First-principles data

Sr2AuZn4Ge3 (P-4m2) by r2SCAN => nearest-neighbour Zn–Ge distance 2.50 Å, nearest-neighbour Au–Zn distance 2.60 Å, nearest-neighbour Sr–Ge distance 3.30 Å
Rb₂RaBr₄ (I-42d, no. 122) by r2SCAN+rVV10 shifted to the HSE06 gap => n∞ 1.75, optical dielectric constant 3.07, refractive index n (λ = 589 nm) 1.78, birefringence Δn at long wavelengths 0.005, double refraction for 589 nm light 0.006, Abbe no. 36
Rb₂U₃NbO₁₂ (C2/m, no. 12) by r2SCAN+U => E_f -3.06 eV per atom
Zr2Sb (P-62m) by r2SCAN => interband contribution to ε2 at 3 eV 11, interband contribution to ε2 at 5 eV 6.6
Zr₂PdZn (I4/mmm, no. 139) by r2SCAN => volume 18.3 A^3/atom
C₁₂H₁₂N₂S₂ (P2₁, no. 4) by r2SCAN+rVV10 => S 3p orbital occupancy per atom 3.7, normalized first moment of the occupied S 3p projected density of states about the VBM -3.27 eV
Ba₂LaUO₆ (R-3, no. 148) by HSE06 => theoretical E_gap 3.95 eV
PbFe₂O(BO₃)₂ (R32, no. 155) by HSE06 => size of the largest magnetic moment inside any iron atomic sphere 3.72 μB
NaMg3Al6Si6O18(BO3)3(OH)4 (R3m) by r2SCAN => energy above hull (E_hull) 0.0 meV per atom, atomisation energy per atom 6.04 eV per atom, ρ_calc 3.01 g/cc; vs lab value: density = 3.013 g/cm³ (dravite (tourmaline))
CrRu3Ga2 (P4/mmm) by r2SCAN => nearest-neighbour Cr–Ru distance 2.58 Å, nearest-neighbour Ru–Ga distance 2.58 Å
Mg3VN3 (Cmcm) by r2SCAN => V 3d orbital occupancy per atom 3.5, normalized first moment of the occupied V 3d projected density of states about the VBM -3.29 eV, N 2p orbital occupancy per atom 4.6, normalized first moment of the occupied N 2p projected density of states about the VBM -3.75 eV
Ca7Cu17O24 (Pm) by HSE06 => size of the largest magnetic moment inside any copper atomic sphere 0.73 μB, size of the largest magnetic moment inside any oxygen atomic sphere 0.16 μB
CaCu5-type GdFe₅ by r2SCAN => shear modulus of elasticity 62.8 GPa, modulus of elasticity in tension 160 GPa, Poisson ratio (ν) 0.27, ρ_calc 7.98 g/cc, hydrostatic bulk modulus 115 GPa, universal anisotropy index A^U 0.12
V2CoRh3 (Cmmm) by r2SCAN => C11 322 GPa, C12 171 GPa, C13 179 GPa, C22 313 GPa, C23 163 GPa, C33 362 GPa
Ba5Mg4In (P4/mmm) by r2SCAN => shear modulus of elasticity 11.5 GPa, modulus of elasticity in tension 28.5 GPa, Poisson ratio (ν) 0.24, ρ_calc 3.62 g/cc, hydrostatic bulk modulus 18.0 GPa, universal anisotropy index A^U 2.0
BiSb₁₁ (Cm, no. 8) by r2SCAN+rVV10 => Sb 5p orbital occupancy per atom 3.2, DOS-weighted average of E − EF over occupied Sb 5p states -3.45 eV
Y8As3PS3 (R-3m) by r2SCAN => Re εr at 633 nm wavelength 0.83, dielectric loss factor ε″ at 633 nm wavelength 3.9
YPd14Au (P4/mmm) by r2SCAN => unscreened Drude plasma frequency ħω_p 4.40 eV, smallest principal Drude plasma energy ħω_p 3.91 eV, LSPR quality factor −ε′/ε″ (λ = 633 nm) 0.68, solar absorptance of an opaque sample 30 %, light transmittance τv of a 10 nm layer 25 %, spectral extent of optical hyperbolicity 0.00 eV
C₁₆H₁₅BrN₂S₂ (P-1, no. 2) by r2SCAN+rVV10 => electron density-of-states effective mass 4.3 m_e, Nc at 300 K 2.3e+20 cm⁻³, energy offset of the second conduction band from the first 0.06 eV, hole effective mass 4.1 m_e, density of states effective mass of holes 4.3 m_e, effective density of states for holes at T = 300 K 2.3e+20 cm⁻³
Ni3Pd3Sn2 (Pmmm) by r2SCAN => DOS at EF with SOC 0.43 per eV per atom
La₂SnTe₅ (Pbam, no. 55) by r2SCAN+rVV10 => La 5d orbital occupancy per atom 1.9, La 4f orbital occupancy per atom 0.2, DOS-weighted average of E − EF over occupied La 4f states -1.79 eV, Sn 5s orbital occupancy per atom 1.6, DOS-weighted average of E − EF over occupied Sn 5s states -7.20 eV, Sn 5p orbital occupancy per atom 2.2
LaNi₂Pt₃ (P6/mmm, no. 191) by r2SCAN => ρλ along the worst axis 14.5 ×10⁻¹⁶ Ω m²
Mn2Ti3Sn(PO4)6 (R3) by r2SCAN+U => linear pressure coefficient of Eg -2.3 meV/GPa, theoretical band gap volume deformation potential 0.31 eV, theoretical volume deformation potential of the minimum direct band gap -0.08 eV, fractional change in magnetic moment per fractional change in volume 0.09, hydrostatic bulk modulus 137 GPa
MgIn₅Sn (P4/mmm, no. 123) by r2SCAN => ρλ along the worst axis 11.0 ×10⁻¹⁶ Ω m²